Calculated properties

At the HSE06-D3(BJ)//r2SCAN+rVV10 level, the etch step (*O)3SiF + HF(g) + iPrOH(g) → (*O)2SiF2 + *OH + CH3(CH(CH3)(OH))(g) (HF breaking the Si-O back bond, with iPrOH as the proton's relay) on amorphous SiO2 slab terminated with OH at an areal density of 4.1 nm⁻² (at the Si that starts bonded to F at 1.58, O at 1.60, O at 1.61 and O at 1.63 Å, whose 1.61 Å bond breaks, 1.45 nm² cell) (remark: r2SCAN+rVV10 missed its lab check on barriers; one patch of a glass that a learned potential made; one site of one small amorphous model; the reference surface relaxed to a lower form; the surface is metastable, as it has a lower form) shows an activation barrier (from the adsorbed state) of 0.95 eV, a transition-state energy (relative to the separated reactants) of -0.28 eV and a reverse barrier (from the adsorbed products) of 1.74 eV.

According to r2SCAN+rVV10, the reaction AsH3(g) → AsH2* + H* (dissociative adsorption) at two top atoms that surface each other across a trough (bare Si and bare Si) on Si(110) with H termination away from the reaction site (1.25 nm² cell) (remark: this method missed its lab check on barriers; no saddle was found; the barrier from the intact adsorbed state is unknown) has an activation barrier (from the start of the path) of 0.00 eV.